DFT results

When a top Hf atom (originally bonded to 5 F and 1 O) carrying 3 H (the surface has 3 F fewer) on amorphous HfO2 (6.7 F nm⁻²) (periodic surface cell, 1.19 nm² in area) is calculated with r2SCAN+rVV10 (remark: one patch of a glass that a learned potential made; the surface is metastable, as it has a lower form), the Bader atomic charge of Hf is 2.56 e, the overall QTAIM (Bader) charge of the ligands is -1.76 e, the outward relaxation of the Hf atom is -0.13 Å, the length of the shortest bond between Hf and a surface atom is 1.97 Å and the number of remaining Hf–surface bonds is 2.